Calculations on Cu2 S2 Te1 Ti1 (space group Imm2, orthorhombic) with PBEsol yield an enthalpy of formation of -0.5 eV atom⁻¹.
Calculations on I3 Tl1 Zn1 (space group C2/m, monoclinic) with r²SCAN+rVV10 yield an enthalpy of formation of -0.9 eV atom⁻¹.
Calculations on Ba3Sc4O9 (space group R-3) with r2SCAN (remark: doubtful: it includes the strain energy of another functional's geometry) yield an enthalpy of formation of -3.6 eV atom⁻¹.
With LDA, we obtain for Ag1 Si1 Y1 (space group P63/mmc, hexagonal) an enthalpy of formation of -0.6 eV atom⁻¹.
With r2SCAN, we obtain for La2ScNi9 (space group R-3m) an enthalpy of formation of -0.3 eV atom⁻¹.
With PBEsol+D3, we obtain for InAl3As3Sb (space group Amm2) (remark: doubtful: it includes the strain energy of another functional's geometry) an enthalpy of formation of -0.3 eV atom⁻¹.
With PET-OMat-S (machine-learned potential), we obtain for Pt2CoAl3 (space group P4/mmm) an enthalpy of formation of -0.8 eV atom⁻¹.
Calculations on As1 Cu1 Se4 (space group I-4, tetragonal) with PBEsol yield an enthalpy of formation of 0.2 eV atom⁻¹.
With LDA, we obtain for As1 Bi1 La2 (space group P4/mmm, tetragonal) an enthalpy of formation of -1.2 eV atom⁻¹.
Calculations on Au2 Hg1 Sc3 (space group P4/mmm, tetragonal) with r2SCAN yield an enthalpy of formation of -0.8 eV atom⁻¹.
With r2SCAN, we obtain for Ge1 S1 Sc6 Te4 (space group C2/m, monoclinic) an enthalpy of formation of -1.4 eV atom⁻¹.
With r²SCAN+rVV10, we obtain for Mo1 Se2 Ta2 Te4 (space group P3m1, trigonal) an enthalpy of formation of -0.4 eV atom⁻¹.
Calculations on Ca1 Ge4 O9 (space group C2, monoclinic) with MACE-MPA-0 (machine-learned potential) yield an enthalpy of formation of -2.0 eV atom⁻¹.
With SevenNet-l3i5 (machine-learned potential), we obtain for Cd1 Mg6 Pd4 Si4 Zn1 (space group Cm, monoclinic) an enthalpy of formation of -0.4 eV atom⁻¹.
With AM05, we obtain for Mg2 O3 V1 (space group C2/m, monoclinic) (remark: doubtful: it includes the strain energy of another functional's geometry) an enthalpy of formation of -2.4 eV atom⁻¹.
Calculations on InB3AsSb3 (space group Pmm2) with PET-MAD-S 1.6 (machine-learned potential) yield an enthalpy of formation of 0.3 eV atom⁻¹.
Calculations on Sb2 V1 Zr6 (space group P-62m, hexagonal) with PBEsol yield an enthalpy of formation of -0.5 eV atom⁻¹.
Calculations on CrPb2 (space group P6222) with PBEsol (remark: doubtful: it includes the strain energy of another functional's geometry) yield an enthalpy of formation of 0.6 eV atom⁻¹.
With r2SCAN, we obtain for La1 P2 Y1 (space group R-3m, rhombohedral) an enthalpy of formation of -1.8 eV atom⁻¹.
With vdW-DF2, we obtain for K1 Nb1 O4 Rb2 (space group I-42m, tetragonal) an enthalpy of formation of -2.5 eV atom⁻¹.
Calculations on Cu1 Ge1 Sn2 Sr1 (space group I4mm, tetragonal) with PET-OMat-S (machine-learned potential) yield an enthalpy of formation of -0.3 eV atom⁻¹.
With r2SCAN, we obtain for Cd2 Ga1 Li1 Te4 (space group I-42m, tetragonal) an enthalpy of formation of -0.7 eV atom⁻¹.
Calculations on Al2 Ba1 O6 Sn1 (space group P4/mmm, tetragonal) with rSCAN yield an enthalpy of formation of -2.5 eV atom⁻¹.
With r2SCAN, we obtain for Pt1 S3 Se1 W1 (space group Pm, monoclinic) (remark: doubtful: it includes the strain energy of another functional's geometry) an enthalpy of formation of -0.4 eV atom⁻¹.